[PBEsol] CaAg2GeSi (space group I4mm): density of states N(E) averaged over approximately E_F ± 0.2 eV = 0.277 states/eV per atom, Hill shear modulus = 38.42 GPa, Young's modulus (Voigt–Reuss–Hill average) = 99.97 GPa, C11 = 135.3 GPa, C12 = 38.78 GPa, C13 = 65.89 GPa
[vdW-DF3-opt1] InNbS2, (11-20)-cut slab, ≈8 Å thick, Nb → Ta substitution at the outermost Nb sites (remark: doubtful): density of states N(E) averaged over approximately E_F ± 0.2 eV = 0.584 states/eV per atom
[HISS] ZnNiRhTa (space group No. 119), (100)-oriented surface, 7.7 Å slab: density of states N(E) averaged over approximately E_F ± 0.2 eV = 0.409 states/eV per atom
[HSE06] ordered CoGe0.2Si0.8 (space group No. 83), (110)-oriented surface, 13.6 Å slab: density of states N(E) averaged over approximately E_F ± 0.2 eV = 0.197 states/eV per atom